Calculated properties

- tetragonal CaCo2SiGa [I4mm, #107], in the unit cell of CaCo2SiSb: HSE06 electronic DOS in a window of about ±0.2 eV centered on the Fermi energy 0.370 states/eV per atom
- cubic MnIrCoSi [F-43m, #216], under 12 GPa pressure: HISS electronic DOS in a window of about ±0.2 eV centered on the Fermi energy 0.161 states/eV per atom, spin polarization P close to the Fermi level 75.53 %, largest single-site spin moment (m_max) 3.805 μB
- rhombohedral PtTe [R-3m, #166], +2.4% strain along the [1-100] axis, no transverse cell relaxation: rev-vdW-DF2 electronic DOS in a window of about ±0.2 eV centered on the Fermi energy 0.519 states/eV per atom, mean Fermi speed 7.033 10⁵ m/s, strain energy 5.675 meV atom⁻¹, uniaxial stress (+ tensile, − compressive) 2.977 GPa
- hexagonal SrAuSi [P63/mmc, #194]: r2SCAN electronic DOS in a window of about ±0.2 eV centered on the Fermi energy 0.628 states/eV per atom, unscreened plasma energy averaged over polarisation directions 4.958 eV, unscreened plasma energy in the basal plane 5.987 eV, ωp ∥ c 1.434 eV, direction-averaged resistivity scaling figure of merit (ρ0λ) 15.28 10⁻¹⁶ Ω m², ab-plane ρ × λ 10.77 10⁻¹⁶ Ω m²
- rhombohedral Nb2Ti3Ir [R-3m, #166], in the unit cell of Zr2Ti3Ir: SCAN+rVV10 electronic DOS in a window of about ±0.2 eV centered on the Fermi energy 0.954 states/eV per atom
- cubic PdSnSb [F-43m, #216], in the unit cell of NiSnSb: N12 electronic DOS in a window of about ±0.2 eV centered on the Fermi energy 0.547 states/eV per atom, mean Fermi speed 7.503 10⁵ m/s
- orthorhombic PbCu2O3 [Cmmm, #65], in the unit cell of BaCu2O3: r2SCAN+rVV10 electronic DOS in a window of about ±0.2 eV centered on the Fermi energy 0.325 states/eV per atom
- tetragonal TaCuAl [I4mm, #107]: LDA electronic DOS in a window of about ±0.2 eV centered on the Fermi energy 0.404 states/eV per atom, mean Fermi speed 5.195 10⁵ m/s
- tetragonal V4GaSn [P4/mmm, #123]: r2SCAN electronic DOS in a window of about ±0.2 eV centered on the Fermi energy 0.601 states/eV per atom
- hexagonal ZrMoSe4 [P-6m2, #187], in the unit cell of TiMoSe4: PBEsol+SOC electronic DOS in a window of about ±0.2 eV centered on the Fermi energy 0.253 states/eV per atom
- tetragonal ScZrAuZn [P4mm, #99]: optB86b-vdW electronic DOS in a window of about ±0.2 eV centered on the Fermi energy 1.000 states/eV per atom, mean Fermi speed 2.296 10⁵ m/s
- trigonal AlZr [P-3m1, #164]: HSE06 electronic DOS in a window of about ±0.2 eV centered on the Fermi energy 0.462 states/eV per atom, mean Fermi speed 6.396 10⁵ m/s